DFT results

Q: What does RPBE give for an ordered substitutional alloy with Si occupying 1/16 of the Ru sites in Ru [P63/mmc] (neutral Ru15Si cell of symmetry P-6m2, in tension along [0001], other stresses relaxed)?
A: The true tensile stress (at 11.3% tensile strain) is 32.4 GPa, the true tensile stress (at 12.5% tensile strain) is 31.8 GPa and the true tensile stress (at 15% tensile strain) is 30.7 GPa.